Simulation summary

polar orthorhombic (Pca21) ZrO2 with Ca on 3.12% of the cation sites and Ta on 6.25% of the cation sites (stress-free, one quasi-random Zr29Ta2CaO64 cell, uniform polarization reversal with the polar and spacer layers swapping roles) was studied in r2SCAN+rVV10 (remark: not checked against measurements; the band's highest image may be no saddle; another path to the same state is lower), where its polarisation switching barrier equals 99.0 meV per formula unit.